IrHf3 in I-42m, no. 121 / r2SCAN, from the Fermi surface / average Drude plasma frequency: 1.79 eV
PtSr2As2 in C2/m, no. 12, (112) surface plane / r²SCAN / electron work function: 3.71 eV
pilsenite (Bi4Te3), gap: HSE06, wavelength: 248, period: 100, width: 30, height: 150 / Meep, on r2SCAN / wire-grid polarizer extinction ratio at 248 nm: 9.5 dB / transmission of the wire grid at 248 nm: 37 %
Ga3In2La3O12 in Ia-3d, no. 230 / r²SCAN / calculated Kane energy at the minimum direct band gap: 0.00 eV
TbLiS2 in R-3m, no. 166 / r²SCAN / ρ_calc: 4.63 g/cc / energy relative to the most stable decomposition products: -45 meV/atom
Mg2Na3SbS6 in C2/m, no. 12 / HSE / magnetization M: 0.00 μ_B/atom
AlTi3N4 in Pm-3m / r²SCAN / root-mean-square Fermi speed ⟨v_F²⟩^(1/2): 6.52 10⁵ m/s / plasma frequency along the a axis: 6.63 eV / plasma energy along the b direction: 6.63 eV / ω_p (E ∥ c): 6.63 eV
Ni2Ge3O8 in R-3m, temperature: 600 / r2SCAN+U (remark: without scattering by spins) / r2SCAN+U Boltzmann-transport lattice thermal conductivity κ_l along the highest-κ direction at 600 K: 8.11 W/mK / average lattice thermal conductivity of the isotopically pure crystal at 600 K (BTE, r2SCAN+U): 6.68 W/mK / BTE-calculated LTC along the a axis at 600 K using r2SCAN+U: 8.11 W/mK / κ_lat,b (600 K, BTE, r²SCAN+U): 8.11 W/mK / lattice thermal conductivity along the c axis at 600 K (BTE, r2SCAN+U): 3.61 W/mK